Computed values

## baddeleyite-type hafnium oxide, S on the O site complexed with Sn on the Hf site (S_O–Sn_Hf), lowest formation energy configuration for each q
r2SCAN results
remark: not checked against measurements
lowest principal value of the elastic dipole (positive if it expands the crystal) (charge -2, Fermi level at the valence band top): 13.1 eV
middle principal value of the elastic dipole (positive if it expands the crystal) (charge -2, Fermi level at the valence band top): 27.4 eV
highest principal value of the elastic dipole (positive if it expands the crystal) (charge -2, Fermi level at the valence band top): 40.3 eV

## Cl-Si(100)(2×1) with one Si-Cl bond on each dimer atom, one impact of a neutral 25 eV Xe atom, incident along the surface normal, aim point 0.1 Å from the topmost Si, trajectory 0.75 Å from Cl (1.9 Å above the top) and 0.10 Å from a top Si, T = 0 K, depth measured down from the topmost host atom (negative above)
r2SCAN molecular dynamics results
remark: one trajectory, not a mean
gain in potential energy (at 63.2 fs): 2.90 eV
gain in potential energy (at 81.3 fs): 5.20 eV
gain in potential energy (at 201.2 fs): 18.14 eV
gain in potential energy (at 363.2 fs): 13.72 eV
gain in potential energy (at 459.2 fs): 11.16 eV
gain in potential energy (at 579.2 fs): 9.35 eV

## clausthalite (lead selenide), Na on the Pb site (Na_Pb), best-case growth conditions for incorporation, μ_Na = -1.78 eV and μ_Pb = -1.14 eV with the elemental standard states as zero
r2SCAN+rVV10 with HSE06 band edges results
remark: not checked against measurements
formation energy with Fermi level at valence band top (charge -1): -0.13 eV
formation energy with Fermi level in mid gap: -0.49 eV

## α-quartz SiO2 (10-10) slab, vicinal silanol coverage 7.6 nm⁻², etch step (*O)SiF3 + HF(g) → *OH + SiF4(g) (HF breaking the last Si-O back bond, with a neighbouring group of the surface as the proton's relay; once the site has reacted with 2 HF), supercell cross-section 1.31 nm²
HSE06-D3(BJ)//r2SCAN+rVV10 with a ωB97M-V cluster correction results
remark: not checked against measurements
adsorption energy before reaction (negative if bound): -0.57 eV